Computed values

* Mg2CdN2 (I4/mmm): r²SCAN volume 12.9 Å³/atom
* CsY(SeO3)2 (Pa-3): r²SCAN total magnetic moment per atom 0.00 Bohr magnetons per atom